{"formula": "Al2VTi4C3", "sg": "R-3m, no. 166", "case": "Cl_C (next to 3 Ti and 3 V), on 1 of 12 sublattice sites", "xc": "HSE06", "substitution energy E_sub [eV]": 3.15}
{"formula": "In2Te3", "sg": "Cm", "case": "As substituting for Te (3-fold site), 1 in 21", "xc": "r2SCAN", "remark": "doubtful: it includes the strain energy of another functional's geometry", "substitution energy E_sub [eV]": 0.77}
{"formula": "Pt2AgGa", "sg": "P4/mmm", "case": "Ge substituting for Ga, 1 in 8", "xc": "r2SCAN", "substitution energy E_sub [eV]": 1.03}
{"formula": "ZrAu2Ga", "sg": "Fm-3m", "case": "Cd substituting for Au, 1 in 16", "xc": "PBEsol", "substitution energy E_sub [eV]": 0.91}